Calculated properties

| Compound | Symmetry | Theory | Result |
|---|---|---|---|
| Nb3Se2 | I4/mmm | rev-vdW-DF2 | density ρ 7.45 g/cm3; decomposition energy ΔE_d (compound minus competing phases) 23 meV/atom; density of states at the Fermi energy 0.40 per eV per atom |
| Co8Ge | I4/mmm | r²SCAN | shear modulus of elasticity 85 GPa; Young's modulus 223 GPa |